DFT results

1. RuCp2/GaSb(110), bare surface, coverage 0.63 per nm², intact: r2SCAN+rVV10 closest nonbonded contact between adsorbate C and surface Ga 2.75 Å, largest change in Ru-C bond length on adsorption -0.014 Å, largest C-C bond length change, adsorbed minus free molecule 0.011 Å